Computed values

Hf2LiIn [P4/mmm] | GGA-PBEsol | directionally averaged resistivity–mean free path product: 24.25 10⁻¹⁶ Ω m² | basal-plane resistivity scaling figure of merit (ρ0λ): 26.48 10⁻¹⁶ Ω m² | product of resistivity and electron mean free path along the c direction: 20.75 10⁻¹⁶ Ω m² | νH: 0.317 | vL (polycrystal): 3.713 km/s | polycrystalline transverse sound velocity: 1.923 km/s